DFT results

* α-cristobalite SiO2(101) slab bearing 4.9 single silanols (≡Si-OH) per square nanometer of surface, band of the rock of CH3 bonded to C (the highest in wavenumber of 3 such; 4 modes per cell) at the reacting site after the step O-H* + Mo(NtBu)2(NMe2)2 → O-Mo(NtBu)2(NMe2)* + HNMe2, 1.6 nm² cell: r2SCAN+rVV10 (remark: not checked against measurements; the product may have lower forms) infrared intensity (per cell, field normal to the surface) 22 km/mol